First-principles data

crystal & symmetry & functional & result \\
\hline
CdIn2CrCl6 & I4/m & r2SCAN+U+rVV10 shifted to the HSE06 gap & refractive index at long wavelengths 2.00; electronic permittivity 4.01; refractive index at 589 nm 2.08; birefringence at long wavelengths 0.042; birefringence at 589 nm 0.076; onset of direct absorption at 1 per μm 2.88 eV \\
CuNi3O4 & Cmmm & r2SCAN+U shifted to the HSE06 gap & refractive index at long wavelengths 2.32; electronic permittivity 5.36; refractive index at 589 nm 2.46; birefringence at long wavelengths 0.193; birefringence at 589 nm 0.253; onset of direct absorption at 1 per μm 3.05 eV \\
Cs2HgCdCl6 & Fm-3m & r2SCAN+rVV10 shifted to the HSE06 gap & refractive index at long wavelengths 1.88; electronic permittivity 3.54; refractive index at 589 nm 1.95; onset of direct absorption at 1 per μm 2.77 eV; calculated onset above band gap 1.02 eV; onset of direct absorption at 10 per μm 4.23 eV \\
Ca8Mn5Ti3O24 & P4/mmm & r2SCAN+U shifted to the HSE06 gap & refractive index at long wavelengths 2.39; electronic permittivity 5.72; refractive index at 589 nm 2.58; birefringence at long wavelengths 0.024; birefringence at 589 nm 0.062; onset of direct absorption at 1 per μm 2.51 eV \\
Ni2PdF8 & C2/m & r2SCAN+U shifted to the HSE06 gap & refractive index at long wavelengths 1.88; electronic permittivity 3.52; refractive index at 589 nm 1.98; birefringence at long wavelengths 0.187; birefringence at 589 nm 0.249; Abbe number 9.2 \\
Sr3Co2O6 & C2/c & r2SCAN+U shifted to the HSE06 gap & refractive index at long wavelengths 2.11; electronic permittivity 4.47; refractive index at 589 nm 2.22; birefringence at long wavelengths 0.221; birefringence at 589 nm 0.299; Abbe number 12 \\
Sr6La3Cu3Ti3O20 & Cm & r2SCAN shifted to the HSE06 gap & refractive index at long wavelengths 2.37; electronic permittivity 5.62; refractive index at 589 nm 2.63; birefringence at long wavelengths 0.306; birefringence at 589 nm 1.029; onset of direct absorption at 1 per μm 1.85 eV \\
TlPdAuCl6 & Cm & r2SCAN+rVV10 shifted to the HSE06 gap & refractive index at long wavelengths 2.22; electronic permittivity 4.94; refractive index at 589 nm 1.95; birefringence at long wavelengths 0.523; birefringence at 589 nm 0.693; onset of direct absorption at 1 per μm 1.37 eV \\
C3H6N7NaO2 & C2/c & r2SCAN+rVV10 shifted to the HSE06 gap & refractive index at long wavelengths 1.65; electronic permittivity 2.73; refractive index at 589 nm 1.68; birefringence at long wavelengths 0.361; birefringence at 589 nm 0.388; Abbe number 37 \\
HoPSe4 & P-1 & r2SCAN+rVV10 shifted to the HSE06 gap & refractive index at long wavelengths 2.54; electronic permittivity 6.47; refractive index at 589 nm 2.77; birefringence at long wavelengths 0.214; birefringence at 589 nm 0.270; onset of direct absorption at 1 per μm 2.40 eV \\
C14H14N4O6 & P-1 & r2SCAN+rVV10 shifted to the HSE06 gap & refractive index at long wavelengths 1.83; electronic permittivity 3.34; refractive index at 589 nm 1.92; birefringence at long wavelengths 0.541; birefringence at 589 nm 0.673; onset of direct absorption at 1 per μm 2.72 eV \\
Sr2CaBiP & P4/mmm & r2SCAN+rVV10 shifted to the HSE06 gap & refractive index at long wavelengths 3.48; electronic permittivity 12.1; refractive index at 589 nm 3.57; birefringence at long wavelengths 0.284; birefringence at 589 nm 0.149; onset of direct absorption at 1 per μm 0.45 eV \\
C16H14Cl2N4OZn & P-1 & r2SCAN+rVV10 shifted to the HSE06 gap & refractive index at long wavelengths 1.75; electronic permittivity 3.05; refractive index at 589 nm 1.78; birefringence at long wavelengths 0.074; birefringence at 589 nm 0.083; Abbe number 30 \\
CdMnO2Cl & P2_1/m & r2SCAN+U shifted to the HSE06 gap & refractive index at long wavelengths 1.93; electronic permittivity 3.72; refractive index at 589 nm 1.99; birefringence at long wavelengths 0.175; birefringence at 589 nm 0.210; Abbe number 18 \\
Li4Fe2SiO7 & P-1 & r2SCAN+U shifted to the HSE06 gap & refractive index at long wavelengths 1.97; electronic permittivity 3.87; refractive index at 589 nm 2.03; birefringence at long wavelengths 0.118; birefringence at 589 nm 0.136; Abbe number 21 \\
Ca2CrVO6 & P2_1/c & r2SCAN+U shifted to the HSE06 gap & refractive index at long wavelengths 2.55; electronic permittivity 6.50; refractive index at 589 nm 2.93; birefringence at long wavelengths 0.034; birefringence at 589 nm 0.061; onset of direct absorption at 1 per μm 2.43 eV \\